Calculated properties

Task: estimate the HSE06 ΔSCF on r²SCAN+rVV10 geometries result for an F atom (bonded to W; accepting an H bond from O; one of 4 alike) of intact adsorbed WOF4 on α-cristobalite SiO2(101) slab with single (Q3) silanols at a coverage of 4.9 nm⁻² (coverage 0.61 per nm²) (remark: not checked against measurements).
Answer: ΔEB(F 1s) relative to W-bonded F in WOF4 gas -1.23 eV